Calculated properties

Task: estimate the DD-RSH-CAM result for B on O's site in ZrSiO4 in I41/amd (remark: a charge may not be stable).
Answer: zero phonon line (hole capture at charge +2) 4.78 eV, relaxation energy (hole capture at charge +2) 2.04 eV, mean phonon energy (hole capture at charge +2) 83 meV, lower bound on the Huang Rhys factor (hole capture at charge +2) 24.7, classical barrier to nonradiative capture (hole capture at charge +2) 0.92 eV and emission peak if radiative (hole capture at charge +2) 2.74 eV

Q: What does DD-RSH-CAM give for interstitial Ta in Al2SbAs in P-4m2 (an ordered alloy) (remark: a lower state may be missing; this method missed its lab check on levels)?
A: The zero phonon line (hole capture at charge +1) is 0.79 eV, the relaxation energy (hole capture at charge +1) is 0.14 eV, the mean phonon energy (hole capture at charge +1) is 35 meV, the lower bound on the Huang Rhys factor (hole capture at charge +1) is 4.1, the classical barrier to nonradiative capture (hole capture at charge +1) is 0.74 eV and the emission peak if radiative (hole capture at charge +1) is 0.65 eV.